First-principles data

Ca4Sb3 (I-43d) by r2SCAN+rVV10 → reflectance at a wavelength of 450 nm 40 %, reflectance at a wavelength of 550 nm 34 %, reflectance at a wavelength of 633 nm 25 %, reflectance at a wavelength of 650 nm 23 %
C4H4N6O4 (P21/c) by r2SCAN+rVV10 → 2p-projected electron count per C site in the occupied bands 2.2, centroid of the occupied C 2p PDOS (E_VBM = 0) -6.13 eV, 1s-projected electron count per H site in the occupied bands 0.4, centroid of the occupied H 1s PDOS (E_VBM = 0) -7.41 eV, 2p-projected electron count per O site in the occupied bands 4.4, centroid of the occupied O 2p PDOS (E_VBM = 0) -3.53 eV